* rhombohedral TiRuO3 (space group R-3, rhombohedral): DFT (PBEsol) magnetic moment 0.00 μB/atom
* tetragonal KY2Bi20Cu12O24Se10 (space group P4mm, tetragonal): r2SCAN+rVV10 magnetic moment 0.00 μB/atom
* monoclinic TlBO3 (space group C2/c, monoclinic): r2SCAN+rVV10 magnetic moment 0.00 μB/atom
* orthorhombic KRuIr3As4 (space group Pma2, orthorhombic): r2SCAN meta-GGA magnetic moment 0.00 μB/atom
* Lu2Ni2Br (space group P63/mmc): r2SCAN meta-GGA magnetic moment 0.00 μB/atom
* hexagonal barium aluminum niobate (space group P63/mmc, hexagonal): r2SCAN meta-GGA magnetic moment 0.00 μB/atom
* rhombohedral CuAu4 (space group R-3m, rhombohedral): r2SCAN meta-GGA magnetic moment 0.00 μB/atom
* orthorhombic SrY3Si4 (space group Cmcm, orthorhombic): r2SCAN+rVV10 magnetic moment 0.00 μB/atom
* orthorhombic LiIrPd3Zn3 (space group Cmme, orthorhombic): r2SCAN meta-GGA magnetic moment 0.00 μB/atom
* orthorhombic Ti3Si3TeSe2 (space group Cmm2, orthorhombic): r2SCAN+rVV10 magnetic moment 0.00 μB/atom
* inverse spinel copper(II) gallate (space group Imma, orthorhombic): r2SCAN+U+rVV10 magnetic moment 0.00 μB/atom
* rhombohedral Co4Be5Ge (space group R-3m, rhombohedral): r2SCAN meta-GGA magnetic moment 0.00 μB/atom
* monoclinic Rb2BaCu4O8 (space group C2/m, monoclinic): r2SCAN meta-GGA magnetic moment 0.00 μB/atom
* Ta2Pd2C (space group P-3m1): r2SCAN meta-GGA magnetic moment 0.00 μB/atom
* rhombohedral KNaBi2Te4 (space group R-3m, rhombohedral): r2SCAN+rVV10 magnetic moment 0.00 μB/atom
* CuSbAs2 (space group P-4m2): r2SCAN+rVV10 magnetic moment 0.00 μB/atom